First-principles data

According to r²SCAN+rVV10, K2SmP2S7 (#5) has a constant-volume specific heat capacity at 298 K of 0.507 J/g·K. According to DFT (r2SCAN), monoclinic LaBO3 has a constant-volume specific heat capacity at 298 K of 0.423 J/g·K. According to r²SCAN+rVV10, anti-K2NiF4-type K4OBr2 has a constant-volume specific heat capacity at 298 K of 0.504 J/g·K. According to DFT (r2SCAN), BaYSi4N7 (P63mc) has a constant-volume specific heat capacity at 298 K of 0.466 J/g·K. According to DFT (r2SCAN), Ba3Zr2TiO9 (#164) has a constant-volume specific heat capacity at 298 K of 0.394 J/g·K. At the DFT (r2SCAN) level, PdAu2F8 (#14) shows a constant-volume specific heat capacity at 298 K of 0.353 J/g·K. According to DFT (r2SCAN), MnSiN2 (#33) has a constant-volume specific heat capacity at 298 K of 0.577 J/g·K. According to r²SCAN+rVV10, LiGaBr3 (P21/m) has a constant-volume specific heat capacity at 298 K of 0.376 J/g·K. At the DFT (r2SCAN) level, Ba2Sc2O5 (#55) shows a constant-volume specific heat capacity at 298 K of 0.419 J/g·K. At the r²SCAN+U level, GdTi2O5 (#55) shows a constant-volume specific heat capacity at 298 K of 0.458 J/g·K. According to DFT (r2SCAN), weberite-type Y3TaO7 (#20) has a constant-volume specific heat capacity at 298 K of 0.386 J/g·K. At the DFT (r2SCAN) level, ordered Ba0.5Sr1.5Ge (#26) shows a constant-volume specific heat capacity at 298 K of 0.269 J/g·K. According to DFT (r2SCAN), Li2SeO4·H2O (#4) has a constant-volume specific heat capacity at 298 K of 0.907 J/g·K. According to DFT (r2SCAN), PrSbO4 (P21/c) has a constant-volume specific heat capacity at 298 K of 0.351 J/g·K. At the r²SCAN+rVV10 level, CuGa3As2Te2 (#115) shows a constant-volume specific heat capacity at 298 K of 0.278 J/g·K. According to r²SCAN+rVV10, Pd3P2S8 (#164) has a constant-volume specific heat capacity at 298 K of 0.433 J/g·K.